Computed values

Hf3Pd4P4 (Pm) / r²SCAN / G: 68 GPa / Young's modulus of elasticity: 177 GPa
strontium orthogermanate (P21/c) / r²SCAN / G: 43 GPa / Young's modulus of elasticity: 111 GPa
CsRbKAuPb3Sn (P21/m) / r2SCAN+rVV10 / G: 9 GPa / Young's modulus of elasticity: 22 GPa
Pb2Sb (P-3m1), no spin / r2SCAN+rVV10 / G: 13.5 GPa / Young's modulus of elasticity: 36.5 GPa
Li4Hg2O3 (C2/m) / r²SCAN / G: 17 GPa / Young's modulus of elasticity: 46 GPa
AlF3 (P42/mnm) / r²SCAN / G: 55 GPa / Young's modulus of elasticity: 135 GPa
AgHg2InTe4 (I-4) / r2SCAN+rVV10 / G: 13 GPa / Young's modulus of elasticity: 36 GPa
NbMoO4 (Pca21) / r2SCAN+U / G: 65 GPa / Young's modulus of elasticity: 172 GPa
MnV11N6H2 (Cm) / r²SCAN / G: 144 GPa / Young's modulus of elasticity: 364 GPa
Cs3FeI3Br2F (P1) / r2SCAN+U / G: 2 GPa / Young's modulus of elasticity: 5 GPa
NdFeO3 (Pnma) / r2SCAN+U / G: 86 GPa / Young's modulus of elasticity: 222 GPa
Cr2ZrO4 (I41/a) / r²SCAN / G: 84 GPa / Young's modulus of elasticity: 223 GPa
Li3Nb3Mo4B20 (Imm2) / r²SCAN / G: 236 GPa / Young's modulus of elasticity: 546 GPa
Li5Fe3Co2RuAs6 (Pmm2) / r²SCAN / G: 29 GPa / Young's modulus of elasticity: 72 GPa
OsSbSe (Pbca) / r2SCAN+rVV10 / G: 104 GPa / Young's modulus of elasticity: 256 GPa
Ba3Fe4Zn2As4P2 (I4/mmm) / r²SCAN / G: 36 GPa / Young's modulus of elasticity: 91 GPa
lanthanum metaborate (C2/c) / r2SCAN+rVV10 / G: 57.7 GPa / Young's modulus of elasticity: 152 GPa
CaIrO3 (Pnma) / r²SCAN / G: 71.5 GPa / Young's modulus of elasticity: 191 GPa
bismuth orthophosphate (P213) / r²SCAN / G: 40 GPa / Young's modulus of elasticity: 96 GPa
Mn24Pd5 (C2) / r²SCAN / G: 51 GPa / Young's modulus of elasticity: 128 GPa
LiLa4ScTiO10 (P21) / r²SCAN / G: 65 GPa / Young's modulus of elasticity: 159 GPa
TcMn4Os5 (P4/mmm) / r²SCAN / G: 143 GPa / Young's modulus of elasticity: 360 GPa
NbMn2GaC2 (P63/mmc) / r²SCAN / G: 112 GPa / Young's modulus of elasticity: 277 GPa
Ni3CrTh8Si2O14 (Amm2) / r²SCAN / G: 89 GPa / Young's modulus of elasticity: 229 GPa